{"formula": "TiIn₂ZnO₆", "sg": "R3", "xc": "DFT (r2SCAN)", "largest longitudinal e [C/m²]": 3.81, "largest longitudinal d [pC/N]": 22.9, "largest shear d [pC/N]": 37.9, "size of hydrostatic d [pC/N]": 26.9, "largest longitudinal g [mV m/N]": 93.5, "largest thickness coupling k2 [%]": 26.9}
{"formula": "SrO₂", "sg": "C2/c", "case": "absolute temperature 300 K", "xc": "DFT (r2SCAN)", "lattice thermal conductivity [W/(m K)]": 5.5, "isotopically pure lattice thermal conductivity [W/(m K)]": 5.5, "lattice thermal conductivity in 100 nm grains [W/(m K)]": 4.2, "lattice thermal diffusivity [mm²/s]": 2.3, "isochoric heat capacity [MJ/(m³ K)]": 2.36, "heat capacity weighted anharmonic linewidth percent of frequency": 3.1}
{"formula": "Zr₃N₄", "sg": "R3̄m", "xc": "DFT (r2SCAN)", "vibrational free energy (50 K) [meV/atom]": 69, "vibrational free energy (100 K) [meV/atom]": 67, "vibrational free energy (200 K) [meV/atom]": 58, "vibrational free energy (298 K) [meV/atom]": 42, "vibrational free energy (600 K) [meV/atom]": -43, "vibrational free energy (1000 K) [meV/atom]": -211}
{"formula": "apatite-type Sr₅As₃O₁₂F", "xc": "DFT (r2SCAN)", "mean on site force constant (Sr) [N/m]": 113, "mean on site force constant (As) [N/m]": 819, "mean on site force constant (O) [N/m]": 245, "mean on site force constant (F) [N/m]": 61}
{"formula": "MgAs₂", "sg": "I4₁22", "case": "holes", "xc": "r²SCAN with spin–orbit coupling", "Seebeck coefficient at 600 K (doping 1e+18 per cm³) [μV/K]": 492, "Seebeck coefficient at 600 K (doping 1e+19 per cm³) [μV/K]": 299, "Seebeck coefficient at 600 K (doping 1e+20 per cm³) [μV/K]": 139, "Seebeck coefficient at 600 K (doping 1e+21 per cm³) [μV/K]": 96}
{"formula": "K2AuSb", "sg": "Cmcm", "xc": "hybrid DFT (HSE06)", "electronic permittivity": 6.71, "refractive index": 2.59, "birefringence": 0.670, "reflectance below the gap": 0.196, "electronic polarisability [Å³ per formula unit]": 20.6}
{"formula": "chalcopyrite ZnSiAs2", "sg": "I-42d", "case": "Si 2p3/2 core level", "xc": "hybrid DFT (HSE06)", "binding energy from the valence band top [eV]": 99.89}
{"formula": "Ag2IF·H2O", "sg": "P21", "case": "electrons", "xc": "HSE06 with spin–orbit coupling", "Seebeck coefficient at 600 K (doping 1e+18 per cm³) [μV/K]": -424, "Seebeck coefficient at 600 K (doping 1e+19 per cm³) [μV/K]": -232, "Seebeck coefficient at 600 K (doping 1e+20 per cm³) [μV/K]": -82}
{"formula": "BiFe2InO6", "sg": "R3", "case": "at 300 K", "xc": "r²SCAN+U", "lattice thermal conductivity [W/(m K)]": 4.5, "isotopically pure lattice thermal conductivity [W/(m K)]": 4.5, "lattice thermal conductivity in 100 nm grains [W/(m K)]": 2.7, "lattice thermal diffusivity [mm²/s]": 1.6, "isochoric heat capacity [MJ/(m³ K)]": 2.83, "heat capacity weighted anharmonic linewidth percent of frequency": 3.3}
{"formula": "K2NiF4-type Ca₂GeO₄", "case": "electrons", "xc": "r²SCAN with spin–orbit coupling", "highest power factor over relaxation time (300 K) [×10¹⁰ W/(m K² s)]": 2.8, "highest power factor over relaxation time (600 K) [×10¹⁰ W/(m K² s)]": 7.9, "highest power factor over relaxation time (900 K) [×10¹⁰ W/(m K² s)]": 15}
{"formula": "RbOH", "sg": "Cmc2₁", "case": "holes", "xc": "HSE06 with spin–orbit coupling", "Seebeck coefficient at 900 K (doping 1e+18 per cm³) [μV/K]": 856, "Seebeck coefficient at 900 K (doping 1e+19 per cm³) [μV/K]": 658, "Seebeck coefficient at 900 K (doping 1e+20 per cm³) [μV/K]": 460, "Seebeck coefficient at 900 K (doping 1e+21 per cm³) [μV/K]": 271}
{"formula": "ordered In₀.₂₅Ga₀.₇₅N", "sg": "Cm", "xc": "DFT (r2SCAN)", "largest Pockels coefficient [pm/V]": 0.97, "largest n3r [pm/V]": 14.8, "largest n3r over the permittivity along the field [pm/V]": 1.29}
{"formula": "Cu3SbS4", "sg": "Pmn21", "xc": "r²SCAN with spin–orbit coupling", "remark": "The undoped crystal's own electrons and holes change the coefficient by 10 μV/K or more up to 10²⁰ per cm³ at 300 K, up to 10²⁰ at 600 K and up to 10²¹ at 900 K, and the second set's often at heavier doping and lower temperature too. Those values, of which some even have their sign reversed, hang on the gap, and on giving electrons and holes the same relaxation time. r2SCAN usually makes a gap too narrow. HSE06 gives these bands a gap of 0.49 eV", "undoped conductivity over relaxation time (a, 300 K) [×10¹⁸ per Ω m s]": 1.4, "undoped conductivity over relaxation time (a, 600 K) [×10¹⁸ per Ω m s]": 5.9, "undoped conductivity over relaxation time (a, 900 K) [×10¹⁸ per Ω m s]": 13, "undoped conductivity over relaxation time (b, 300 K) [×10¹⁸ per Ω m s]": 0.98, "undoped conductivity over relaxation time (b, 600 K) [×10¹⁸ per Ω m s]": 2.9, "undoped conductivity over relaxation time (b, 900 K) [×10¹⁸ per Ω m s]": 5.3}
{"formula": "Ga₂Ca₃P₄", "sg": "Pnnm", "xc": "DFT (r2SCAN)", "highest phonon frequency [cm-1]": 379, "highest longitudinal phonon frequency at gamma [cm-1]": 379, "mean phonon frequency [cm-1]": 208, "Debye temperature of the mean phonon frequency [K]": 398, "widest phonon gap [cm-1]": 0, "zero point energy [meV/atom]": 38.6}
{"formula": "Ta₃YN₆", "sg": "P2₁/m", "xc": "r²SCAN with spin–orbit coupling", "remark": "The undoped crystal's own electrons and holes change the coefficient by 10 μV/K or more up to 10¹⁹ per cm³ at 900 K, and the second set's often at heavier doping and lower temperature too. Those values hang on the gap, and on giving electrons and holes the same relaxation time. r2SCAN usually makes a gap too narrow. HSE06 gives these bands a gap of 1.29 eV", "undoped carriers of each sign (600 K) [per cm³]": 3.4e+16, "undoped carriers of each sign (900 K) [per cm³]": 1e+18}
{"formula": "VCrIn₂O₆", "sg": "R3", "xc": "r²SCAN+U and HSE06", "highest polar longitudinal frequency [cm-1]": 684}